{"compound": "ordered W0.75Mo0.25Se2", "space_group": "Pmm2", "system": "-1% biaxial strain in the (010) plane", "method": "PBE+D3(BJ)", "largest Mo–ligand distance in the first coordination shell [Å]": 2.525, "strain perpendicular to the (010) plane [%]": 0.394}
{"compound": "MoAsI", "space_group": "Pnma", "system": "at 6 GPa", "method": "PBE+D3(BJ)", "largest Mo–ligand distance in the first coordination shell [Å]": 2.874, "relative change in volume ΔV/V_0 [%]": -7.911}